formula & case & functional & remark & result \\
\hline
underdense amorphous InGaZnO$_{4}$ of density 4.75 g/cm³ & Ga atom (neighbours O at 1.82, 1.86, 1.87 and 1.87 Å; nearest metal Ga at 2.85 Å; 4.71 Å from the defect) at an O vacancy (charge +1; the missing O was bonded to 1 In, 1 Ga and 1 Zn; nearest metals Zn at 1.9 Å, In at 2.1 Å, Ga at 2.1 Å, Ga at 3.1 Å and Zn at 3.7 Å) & LAK on r2SCAN geometries & a learned potential made the glass; this form is never the stable one in HSE06 & s-orbital spin population in the atom's PAW sphere 0.002 electrons; p contribution to the atom's net spin in its projector augmented-wave (PAW) sphere 0.004 electrons; on-site d spin population (PAW sphere) 0.001 electrons \\
a-GaZnO (Ga:Zn = 1:1) & Zn atom (neighbours O at 1.87, 1.92 and 1.97 Å; nearest metal Ga at 2.90 Å; 2.08 Å from the defect) at an O vacancy (charge +1; the missing O was bonded to 1 Ga and 2 Zn; nearest metals Ga at 1.8 Å, Zn at 2.1 Å, Zn at 2.2 Å, Ga at 2.9 Å and Ga at 3.3 Å) & HSE06 on r2SCAN geometries & a learned potential made the glass; this form is never the stable one in HSE06 & s-orbital spin population in the atom's PAW sphere 0.040 electrons; p contribution to the atom's net spin in its projector augmented-wave (PAW) sphere 0.044 electrons; on-site d spin population (PAW sphere) 0.006 electrons \\
a-InZnO (In:Zn = 1:1) & H atom (neighbours Zn at 1.74 Å (which has 4 O), Zn at 1.76 Å (4 O); nearest O at 2.30 and 2.36 Å) with the most spin in its sphere at interstitial H (charge 0; as H on metal; nearest metals Zn at 1.7 Å, Zn at 1.8 Å, In at 3.0 Å, In at 3.1 Å and Zn at 3.2 Å) & HSE06 on r2SCAN geometries & a learned potential made the glass; the structure isn't a minimum in HSE06; this form is never the stable one in HSE06 & s-orbital spin population in the atom's PAW sphere 0.210 electrons \\
a-InGaO (In:Ga = 1:2) & In atom (neighbours O at 2.08, 2.10, 2.11, 2.14 and 2.25 Å; nearest metal Ga at 2.98 Å; 4.78 Å from the defect) at an O vacancy holding two H (charge +1; as H2; the missing O was bonded to 4 Ga; nearest metals Ga at 1.9 Å, Ga at 2.2 Å, Ga at 2.3 Å, Ga at 2.3 Å and Ga at 3.3 Å) & LAK on r2SCAN geometries & a learned potential made the glass; this form is never the stable one in HSE06 & s-orbital spin population in the atom's PAW sphere 0.003 electrons; p contribution to the atom's net spin in its projector augmented-wave (PAW) sphere 0.002 electrons; on-site d spin population (PAW sphere) 0.001 electrons \\
amorphous form of Ga$_{2}$O$_{3}$ & O atom (neighbours Ga at 1.80 Å (which has 4 O), Ga at 1.81 Å (5 O), Ga at 1.93 Å (5 O); H at 2.21 Å; 2.21 Å from the defect) at interstitial H (charge 0; as H on metal; nearest metals Ga at 1.8 Å, Ga at 2.2 Å, Ga at 2.6 Å, Ga at 2.8 Å and Ga at 3.4 Å) & LAK on r2SCAN geometries & a learned potential made the glass; this form is never the stable one in HSE06 & s-orbital spin population in the atom's PAW sphere 0.004 electrons; p contribution to the atom's net spin in its projector augmented-wave (PAW) sphere 0.044 electrons \\
amorphous Ga-Zn oxide (Ga:Zn = 5:1) & Ga atom (neighbours O at 1.86, 1.86, 1.88 and 1.89 Å; nearest metal Ga at 2.94 Å; 4.07 Å from the defect) at an O vacancy holding two H (charge +1; as one H on metal and a hydroxyl; the missing O was bonded to 3 Ga; nearest metals Ga at 1.8 Å, Ga at 1.9 Å, Ga at 2.3 Å, Zn at 2.8 Å and Ga at 3.0 Å) & r2SCAN & a learned potential made the glass; this form is never the stable one in HSE06 & s-orbital spin population in the atom's PAW sphere 0.002 electrons; p contribution to the atom's net spin in its projector augmented-wave (PAW) sphere 0.000 electrons; on-site d spin population (PAW sphere) 0.000 electrons \\
amorphous In-Ga-Zn oxide (In:Ga:Zn = 5:1:6) & O atom (neighbours Zn at 2.03 Å (which has 4 O), In at 2.12 Å (6 O), Zn at 2.16 Å (5 O), In at 2.20 Å (5 O); H at 2.27 Å; 2.27 Å from the defect) at interstitial H (charge 0; as H on metal; nearest metals Zn at 1.8 Å, Zn at 1.9 Å, In at 2.1 Å, Zn at 2.1 Å and In at 3.2 Å) & r2SCAN & a learned potential made the glass; the structure isn't a minimum in HSE06; this form is never the stable one in HSE06 & s-orbital spin population in the atom's PAW sphere 0.004 electrons; p contribution to the atom's net spin in its projector augmented-wave (PAW) sphere 0.109 electrons \\
amorphous In-Ga-Zn-O (In:Ga:Zn = 2:3:1) & Zn atom (neighbours O at 1.95, 2.00, 2.01 and 2.03 Å; nearest metal Zn at 2.71 Å; 4.12 Å from the defect) at an O vacancy (charge +1; the missing O was bonded to 1 In and 2 Ga; nearest metals Ga at 1.8 Å, In at 2.1 Å, Ga at 2.6 Å, Ga at 3.4 Å and Ga at 3.7 Å) & LAK on r2SCAN geometries & a learned potential made the glass; this form is never the stable one in HSE06 & s-orbital spin population in the atom's PAW sphere 0.003 electrons; p contribution to the atom's net spin in its projector augmented-wave (PAW) sphere 0.001 electrons; on-site d spin population (PAW sphere) 0.000 electrons \\